Calculated properties

Within r2SCAN+rVV10, a Cl atom (in Cl3Mo; bonded to Mo, and to Ru of the surface; Cl-Mo 2.36 Å, Cl-surface Ru 2.57 Å) of the adsorbed product of the step MoCl4* → MoCl3* + Cl* (earlier: MoCl5 dissociates at its bond to Cl) on pristine ruthenium (0001) substrate (adsorbed at a surface density of 0.99 × 10¹⁴ per cm²) (remark: the product may have lower forms) is found to have a vertical offset Δz from the highest non-H atom of the pre-adsorption surface of 2.6 Å.
Within CCSD(T)//ωB97X-D3(BJ), gaseous YBr2(NH2) (name: amidodibromoyttrium) (remark: not checked against measurements) is found to have a VIE of 9.91 eV, an ionization energy (adiabatic) of 9.15 eV, a vertical electron affinity EA_v of 0.99 eV, an adiabatic electron affinity (AEA) of 1.17 eV and an anion VDE of 1.31 eV.
B on the Si site in hafnon (HfSiO₄) (charge +1, spin 1, about C2v symmetry, nucleus: Hf with 8 O at 2.07 to 2.46 Å, 2.46 Å from the atom with the most spin) was studied in PBEsol on HSE06 geometries (remark: a lower, rearranged state exists; another electronic state than HSE06's), where its Voronoi spin population of the atom equals -0.002 electrons.
the wet-etch step in which aqueous OH⁻ breaks the Si-O bond of the SiO₂ cluster model Si(OH)₃-OSi(OH)₃ (explicit solvation by 4 further H2O, 1 mol dm⁻³ etchant, by an associative mechanism) was studied in LC-ωPBE-D3(BJ)/SMD//B3LYP-D4 (remark: this method missed its lab check), where its Gibbs energy of activation at 25 °C taken as the largest increase from the reactants or any preceding minimum equals 64.8 kJ/mol and its per-bond log10 TST rate (rate in s⁻¹) for 1 M etchant at T = 25 °C equals 1.4.
an isolated pair of neutral Be atoms (lowest electronic state found) was studied in scalar-relativistic r2SCAN, where its highest occupied orbital eigenvalue ε_H at 2 Å equals -4.49 eV and its highest occupied orbital eigenvalue ε_H at 2.2 Å equals -4.61 eV.
Within r2SCAN + Landauer transport, the (105)[010] symmetric tilt grain boundary in C11b MoSi₂ (remark: this method missed its lab check on pure metals' clean boundaries; sensitive to the cell, as the crystal has few channels; may not be converged) is found to have an areal resistance of 12.6 fΩ m², a 1 − T̄ (T̄ = mean electron transmission probability) of 63.1 % and a Landauer conductance per unit cross-sectional area of 0.05018 ×10¹⁵ S/m².
the 2×1-reconstructed Si₀.₅Ge₀.₅(100) surface, one H per dimer atom, after 3.3 H per square nanometre are replaced by Cl (1.23 nm^2 surface supercell) was studied in r2SCAN+rVV10 (remark: one random arrangement of the alloy; this method missed its lab check on level shifts), where its vacuum-level shift ΔE_vac from the unmodified surface, with the slab-interior potential as reference equals 0.65 eV.
oxygen vacancy in low-density amorphous InGaZnO₄ (5.24 g/cm³) (mean value for 3 oxygen sites, each adjacent to 1 indium, 1 gallium and 1 zinc atoms) was studied in DFT-HSE06 (remark: a learned potential made the glass; probably too shallow; leaves out levels buried in the valence band), where its occupied Kohn-Sham defect level with respect to the conduction band edge, charge 0 equals -1.55 eV.